The reaction GeCl4 → GeCl3* + Cl* (opening one of the surface's Si-O bonds) on dried amorphous SiO2, with strained, exposed Si and 1.4 free OH per nm² (1.45 nm² cell, gas at 10 Pa) was studied in transition-state theory on HSE06-D3(BJ)//r2SCAN+rVV10 (remark: r2SCAN+rVV10 missed its lab check on sticking probabilities; one patch of a glass that a learned potential made; the product can fall back, so it assumes a further step that takes 1 s; the slab has a lower form; with estimated vibrations), where its log10 of the net rate per site in s⁻¹ at 150 °C, ignoring competing reactions equals -1.0, its log10 of the net rate per site in s⁻¹ at 250 °C, ignoring competing reactions equals -3.2, its log10 of the net rate per site in s⁻¹ at 350 °C, ignoring competing reactions equals -4.8 and its log10 of the net rate per site in s⁻¹ at 450 °C, ignoring competing reactions equals -5.9. Within PBEsol on r2SCAN+rVV10 geometries, the 4-cation-layer rutile (P42/mnm) TiO2(110) slab in vacuum (2×1 in-plane cell, uptake of 5 H2O per face per 38 Å²) (remark: not checked against measurements; some molecules are loosely bound and turn easily; sensitive to the arrangement of H) is found to have an abs. face-to-face vacuum-level offset of 0.00 eV. the gas-phase dissociative electron attachment e⁻ + SnMe3(OiPr) → SnMe3⁻ + OiPr was studied in r2SCAN-D4//ωB97X-D3(BJ) (remark: not checked against measurements), where its thermochemical threshold Eth(0 K) equals 1.83 eV. An N atom (bonded to H and 2 C) of intact adsorbed imidazole on hydroxylated monoclinic HfO2(-111), with 2.3 terminal OH and 2.3 bridging OH per nm² (coverage 0.76 per nm²) was studied in HSE06 ΔSCF on r2SCAN+rVV10 geometries (remark: its lab check passed, but had no case like this), where its N 1s core-level binding energy (CLBE, from the surface's pre-adsorption vacuum level, aligned to one measured peak) equals 407.14 eV. The (Li_Ga–O_N) defect complex in GaN (ground-state structure at each charge state q) was studied in HSE06 (remark: not checked against measurements), where its Ω_rel for q = +1 with EF at the valence-band maximum equals 3.4 Å3, its relaxation volume ΔV_rel of the +1 charge state, Fermi energy at the conduction band edge equals 9.5 Å3, its slope of defect formation energy vs. (001) biaxial tensile strain, charge state +1, Fermi level at VBM equals -112 meV/%, its dE_f/dε for uniaxial stress ∥ [100] (ε > 0 in tension, q = +1, EF = E_VBM, min. over orientations) equals -58 meV/% and its strain coefficient of the formation energy (tension positive) for uniaxial loading along [100] with free lateral relaxation, most positive over orientations, charge +1, Fermi level at EV equals -11 meV/%. Within r2SCAN+rVV10//rev-vdW-DF2, Al(CH3)3 adsorbed on Al/Sc-terminated Al3Sc(111) precovered with 2.5 acac per nm² (2.03 nm² cell, acac: acetylacetonate) (remark: the same calculation in rev-vdW-DF2 missed its lab check on clean surfaces; the layer rearranges into a higher form than its reference, and a lower one may exist) is found to have a chemisorption or physisorption energy (negative if bound) of -0.90 eV. the gas-phase reaction GaF3(OMe2) → GaF3 + Me2O was studied in CCSD(T)//PBE0-D3(BJ), where its bond strength as the dissociation enthalpy at T = 298 K equals 130.5 kJ/mol. Within RPBE//r2SCAN+rVV10, the etch step *AlF3 + HCl(g) → *AlF3-Cl + H (on 1 O) (HCl splitting its H-Cl bond) on fluorinated α-Al2O3(1-102), with 8.2 terminal F and 8.2 bridging F per nm² (supercell cross-section 1.22 nm²) (remark: not checked against measurements; the surface is metastable, as it has a lower form) is found to have an energy change on adsorption of the intact reactant (negative if bound) of 0.19 eV. Within harmonic transition-state theory on r2SCAN+rVV10//rev-vdW-DF2, the reaction Rh(cod)(Cp)* → Rh(cod)* + (Cp)* on Rh(111) (cod: 1,5-cyclooctadiene) (remark: the same calculation in rev-vdW-DF2 missed its lab check on barriers; the path may rise further; only an estimate, as no saddle converged; the slab's lower magnetic state isn't used) is found to have a lg(k_fwd/s⁻¹) at 200 °C of 7.6, a lg(k_fwd/s⁻¹) at 300 °C of 8.4, a lg(k_fwd/s⁻¹) at 400 °C of 9.0, a log10 of the reverse rate constant in s⁻¹ at 300 °C, per site at unit coverages of -10.8 and a log10 of the reactive sticking coefficient at 300 °C of 0.0. H interstitial in low-density amorphous InGaZnO4 (5.24 g/cm³) (realization no. 4 of the 168-atom cell, electron chemical potential at the CBM, atomic reference ½H2) was studied in HSE06 (remark: a learned potential made the glass; not checked against measurements), where its formation energy of the energetically most favourable site, charge +1 equals -0.95 eV, its formation energy at the most stable site in charge state -1 (hydride only at charge -1) equals 0.41 eV and its lowest formation energy over all sites for a hydroxyl next to two trapped electrons at charge -1 equals -0.40 eV. Within ωB97M-V//r2SCAN+rVV10, BMe3 adsorbed on Si(100)-(2×1), with one Cl on each dimer atom (coverage 0.85 per nm², intact) (remark: not checked against measurements) is found to have an E_slab+ads − E_slab − E_ads,free of -0.31 eV. The (O_C–P_Si) defect complex in 4H-SiC (4H polytype, charge +2, spin 1/2, on the hexagonal site of C and the quasi-cubic site of Si, about Cs symmetry, nucleus: C with 4 Si at 1.87 to 1.90 Å, 4.57 Å from the atom with the most spin, mean of 2 alike) was studied in HSE06, where its smallest-magnitude principal component of the carbon-13 HFC tensor equals 11.0 MHz, its intermediate-magnitude principal value of the ¹³C hyperfine tensor equals 11.1 MHz, its largest-magnitude principal value of the ¹³C hyperfine tensor equals 16.1 MHz and its core-polarization correction to the ¹³C Fermi-contact hyperfine coupling equals -1.47 MHz. fcc Ir(100) substrate with a thin melt-and-quench SiO2 coating (38 atoms/nm² layer, averaged over 2 samples, 118 Å² surface cell) was studied in LAK + Boltzmann transport (remark: the same calculation in r2SCAN missed its lab check; a learned potential made the layer), where its surface diffuseness 1 − p (0 = fully specular) equals 0.735 and its (ρ_film − ρ0)·t/2 for a thick film with two identical surfaces equals 5.52 μΩ cm nm. the gas-phase dissociative ionization e⁻ + TiH3(SH) → TiH3 + SH⁺ + 2 e⁻ was studied in ωB97M-V//ωB97X-D3(BJ) (remark: not checked against measurements), where its thermochemical threshold Eth(0 K) equals 13.49 eV. the cleavage of the Si–Sn bond by aqueous F⁻ in the Si(OH)3-SnH3 cluster model of SiGeSn (1 M etchant, 3 more waters treated explicitly, associative channel) was studied in PBE0-D3(BJ)/SMD//B3LYP-D4 (remark: this method missed its lab check), where its largest free energy barrier at 25 °C measured from the reactants or any preceding minimum equals 39.8 kJ/mol and its per-bond log10 TST rate (rate in s⁻¹) for 1 M etchant at T = 25 °C equals 5.8. the reaction Ir(C2H4)2Cp(g) + 9/2 N2H4(g) → Ir(s) + 9 HCN(g) + 11 H2(g) was studied in ωB97M-V with measured sublimation enthalpies (remark: this method missed its lab check), where its reaction enthalpy ΔH at T = 298 K equals 6.73 eV.